{"compound": "HLaS2", "space_group": "P2_1/m, no. 11", "method": "r2SCAN", "mean Bader charge (La) [e]": 1.96, "mean Bader charge (H) [e]": -0.01, "mean Bader charge (S) [e]": -0.98}
{"compound": "paramontroseite VO2", "space_group": "Pnma", "expt.": "VO2 (rutile, P42/mnm): Curie-Weiss temperature -720 K (magnetic susceptibility)", "method": "r²SCAN+U", "Curie temperature [K]": 98, "mean field temperature [K]": 134, "Curie Weiss temperature [K]": 134, "magnon bandwidth [meV]": 104, "spin wave stiffness [meV Å²]": 117, "exchange stiffness [pJ/m]": 1.5}
{"compound": "intermetallic Y7Pd2Zn", "space_group": "P4/mbm, no. 127", "method": "r2SCAN", "states at the Fermi level [per eV per atom]": 1.15}
{"compound": "strontium lanthanum selenide SrLaSe2", "space_group": "P4/mmm, no. 123", "method": "r²SCAN+rVV10", "plasma frequency [eV]": 4.06, "rms Fermi velocity [×10⁵ m/s]": 7.22, "resistivity times mean free path [×10⁻¹⁶ Ω m²]": 21.8, "lowest plasma frequency [eV]": 3.92, "highest plasma frequency [eV]": 4.14, "resistivity times mean free path along best axis [×10⁻¹⁶ Ω m²]": 20.9}
{"compound": "lanthanum palladium tin phosphide LaPd2SnP", "space_group": "P4/nmm, no. 129", "method": "r2SCAN", "interband ε2 (3 eV)": 11, "interband ε2 (5 eV)": 7.1}
{"compound": "CaY2Sn9", "space_group": "P4/mmm", "method": "r2SCAN", "states at the Fermi level [per eV per atom]": 0.54}
{"compound": "barium calcium zinc antimonide BaCaZnSb2", "space_group": "Cmc2_1, no. 36", "method": "r²SCAN+rVV10", "quadrupole coupling size (Ca) [MHz]": 1.17, "highest NQR line (Ca) [MHz]": 0.250, "field gradient Vzz (Zn) [×10²¹ V/m²]": 1.97, "field gradient's asymmetry (Zn)": 0.78, "quadrupole coupling size (Zn) [MHz]": 5.82, "highest NQR line (Zn) [MHz]": 1.60}
{"compound": "Sr2V2O7", "space_group": "C2/m", "method": "r²SCAN shifted to the HSE06 gap", "refractive index at long wavelengths": 1.87, "electronic permittivity": 3.50, "refractive index at 589 nm": 1.92, "birefringence at long wavelengths": 0.084, "birefringence at 589 nm": 0.089, "Abbe number": 26}